{"compound": "BaAgAu2Ga", "space_group": "I-4m2", "method": "r²SCAN+D3(BJ)-ATM+SOC", "calculated band-gap energy [eV]": 0.00}
{"compound": "MgCdZnTe3", "space_group": "Imm2", "method": "r²SCAN", "mean atomic volume [Å³/atom]": 32.5}
{"compound": "N3TaVZr", "space_group": "#143", "method": "r²SCAN", "average DOS within approximately ±0.4 eV of the Fermi level [states/eV per atom]": 0.324}
{"compound": "TiNbCuAl3", "space_group": "R3m", "method": "LAK", "remark": "doubtful: it includes the strain energy of another functional's geometry", "ΔEf [eV atom⁻¹]": -0.47}
{"compound": "Co2Ni2PdPt", "space_group": "#44", "method": "HSE", "mean atomic volume [Å³/atom]": 13.1}
{"compound": "ordered CaSn0.5Ge0.5Se2", "space_group": "#10", "method": "r²SCAN", "effective mass of electrons [mₑ]": 0.24}
{"compound": "Y2Se3", "space_group": "C2/c", "method": "DFT-LDA", "mean atomic volume [Å³/atom]": 26.7}
{"compound": "Sb3ScSeTe5", "space_group": "#6", "method": "rVV10", "wavenumber of the lowest-lying optical phonon at the Brillouin zone centre (negative if imaginary) [cm^-1]": 41.03}
{"compound": "TaPtGa", "space_group": "P63/mmc", "method": "r²SCAN+rVV10", "average DOS within approximately ±0.2 eV of the Fermi level [states/eV per atom]": 0.635}
{"compound": "Nb3W3AlSn", "space_group": "R3", "method": "MS-PBEl", "mean atomic volume [Å³/atom]": 16.8}
{"compound": "Ge3Ti2Zn", "space_group": "#38", "system": "ε_biax = -1% in the (100) plane", "method": "GGA-PBEsol", "mean atomic volume [Å³/atom]": 15.1}
{"compound": "AlPtSi", "space_group": "#129", "system": "with the lattice vectors of PtGaSi", "method": "r²SCAN", "average DOS within approximately ±0.2 eV of the Fermi level [states/eV per atom]": 0.314, "ħω_p (directional average) [eV]": 6.525, "Drude ħω_p (ab-plane component) [eV]": 6.954, "free-carrier plasma energy in the c direction [eV]": 5.567, "orientation-averaged ρλ product [10⁻¹⁶ Ω m²]": 11.82, "(ρλ)_ab [10⁻¹⁶ Ω m²]": 10.32}